Simulation summary

With transition-state theory on r2SCAN+rVV10, we obtain for the etch step (*Si)Ge(OH)3 + H2O(g) + H2O(g) → *SiH + Ge(OH)4(g) + H2O(g) (H2O breaking the last Ge-Si back bond, with a second H2O as the proton's relay; once the site has reacted with 2 H2O) on Si₀.₅Ge₀.₅(100)-(2×1):H (one H per dimer atom) (at the Ge that starts bonded to O at 1.78, O at 1.79, O at 1.80 and Si at 2.39 Å, whose 2.39 Å bond breaks, 1.22 nm² cell) (remark: this method missed its lab check on barriers; a lower path may exist; one random arrangement of the alloy) a log10 of the elementary-step rate constant in s⁻¹ from the adsorbed state at T = 25 °C of -20.2, a log10 of the elementary-step rate constant in s⁻¹ from the adsorbed state at T = 250 °C of -6.3 and a log10 of the elementary-step rate constant in s⁻¹ from the adsorbed state at T = 600 °C of 1.0.
Calculations on a single Mo adatom on Al(111) under 1.5% of biaxial compression with r2SCAN+rVV10 (remark: not checked against measurements; a lower site may have been missed; functionals disagree on its spin) yield a lowest hopping diffusion barrier of 0.096 eV and an Ea for exchange with a surface atom of 0.706 eV.
With DD-r2SCAN, we obtain for a vacancy–lanthanum defect pair (V_O–La_Al) in corundum (alumina) (net spin 1 μB at charge +3 and 0 μB at charge +2) a charge-state transition level (+3/+2) referenced to the VBM of 1.31 eV and a charge-state transition level (+3/+2) under the CBM of 8.84 eV.
Calculations on a Hf atom (bonded to 4 I, and to N of the surface) of intact adsorbed HfI4 on adsorbate-free cubic-phase TaN(100) with structural distortion (coverage 0.65 per nm²) with RPBE ΔSCF on r2SCAN+rVV10 geometries (remark: not checked against measurements; the thin slab distorts; the surface is metastable, as it has a lower form; the slab is probably too thin, so it may be 0.4 eV off; less sure for a transition metal in a compound) yield a Hf 4f7/2 BE shift from Hf with 4 bonded I neighbors in HfI₄ vapor (WF of the adsorbate-free surface added) of -4.44 eV.
With PBEsol, we obtain for vacancy-compensated Tm-doped Pca2₁ Hf₀.₅Zr₀.₅O₂, Tm on 6.25% of cation sites and vacancies on 1.56% of O sites (stress-free, one quasi-random Hf15Zr15Tm2O63 cell) (remark: not checked against measurements) a unit-cell parameter a of 5.251 Å, a b lattice parameter of 5.047 Å and a c-axis lattice constant of 5.081 Å.
With LDA, we obtain for monoclinic (P21/c) Hf0.5Zr0.5O2 with Ca on 6.25% of the cation sites and compensating vacancies on 3.12% of the O sites (clamped to the polar phase's (001) plane at 0% biaxial strain, in its own lowest orientation, one quasi-random Hf15Zr15Ca2O62 cell) (remark: not checked against measurements) a relative energy with respect to the ferroelectric Pca2_1 film of -24.0 meV per formula unit.
Calculations on the gas-phase dissociative ionization e⁻ + TeMePh → TePh⁺ + CH3 + 2 e⁻ with ωB97M-V//ωB97X-D3(BJ) (remark: not checked against measurements) yield a thermodynamic energy threshold E_thr at 0 K of 10.09 eV.
Calculations on CH2 on N's site in free-standing monolayer h-BN with HSE06 yield a stable defect charge q (EF = midgap) of -1 e, a maximum stable defect charge q_max of 1 e and a lowest thermodynamically stable charge state of -1 e.
With r2SCAN+rVV10 on rescaled r2SCAN geometries, we obtain for one Ar atom captured by the Al monovacancy in AuAl₂ (purple plague) (space group Fm3̄m, cubic) (remark: not checked against measurements) a base-10 logarithm of the number of vacancies per host atom needed to bind half of the argon atoms at 100 °C of -39.7, a base-10 logarithm of the number of vacancies per host atom needed to bind half of the argon atoms at 400 °C of -22.1 and a base-10 logarithm of the number of vacancies per host atom needed to bind half of the argon atoms at 800 °C of -13.9.
Calculations on Al(C2H5)2Cp adsorbed on Al/Cu-terminated θ-CuAl2(101) with r2SCAN+rVV10//rev-vdW-DF2 (remark: the same calculation in rev-vdW-DF2 missed its lab check) yield a formation energy (against Al(C2H5)2Cp(g)) of -1.56 eV and a formation energy E_f with respect to solid aluminum and gaseous CH₄ and H₂ of 8.11 eV.
With RPBE//rev-vdW-DF2, we obtain for Ni(Me-amd)2 adsorbed on Ni/Si-terminated NiSi(111) precovered with 2.6 H per nm² (1.54 nm² cell, Me-amd: N,N'-dimethylacetamidinate) (remark: the same calculation in rev-vdW-DF2 missed its lab check on clean surfaces) a binding energy to the surface (negative if bound) of -1.91 eV and an adsorption energy penalty vs. the clean surface (positive = weaker binding) of 0.45 eV.
With PBE0-D3(BJ) on r2SCAN+rVV10 geometries, we obtain for one triplet O2 molecule in amorphous-phase Ta₂O₅ (at one cell's bottleneck, in a ring of 6 Ta and 6 O atoms, centred 1.67 Å from the nearest atom of the undisturbed glass, closest contact O to O 2.32 Å) (remark: not checked against measurements; a learned potential made the glass; bonds of the glass change; the search can miss sites where the gas takes an electron or reacts) an ETS − E_gas for permeation (TS: highest point of the easiest path through the glass, gas: free-gas reference state) of 2.43 eV and a migration energy Em (deepest site to the peak of the lowest-barrier path across the glass) of 2.23 eV.